crystal	space group	case	method	remark	result
ZrSnSe4	-	sheet, -1.5% biaxial strain in its plane	PBEsol	-	computed band-gap energy 0.0 eV
fluorite CaF₂	-	-	SevenNet-l3i5+D3(BJ) (machine-learned potential)	-	ΔE relative to Pnma -34.93 meV/atom
CdSnO₃	C2/m, monoclinic	-	PBE	-	V/N 15 Å3/atom
Sc2GaN3	P-3m1	on the lattice of Sc2InN3	PBE	-	static εr 141
CrBr₂	P3̄m1, trigonal	at 3 GPa	HSE06	-	maximum spin magnetic moment on a single atom 3.693 Bohr magnetons
Ba₂ZrTiO₆	Fm3̄m, cubic	-2% biaxial strain in the (001) plane	PET-OMat-S (machine-learned potential)	-	lowest optical phonon frequency at Γ (imaginary shown as negative) -115.8 cm^-1
Sn₄S₅Se₃	P3m1, trigonal	+2% biaxial strain in the (0001) plane	LDA	-	ΔE vs. the undeformed cell 7.864 meV/atom; average in-plane stress (tensile positive) 2.679 GPa
Sr₃MgPtO₆	R3̄c, rhombohedral	+0.8% uniaxial strain along [1-100]	revPBE	doubtful: the differences between the cells may be largely numerical noise or rounding	hole conductivity effective mass (directional harmonic mean) 1.769 m_e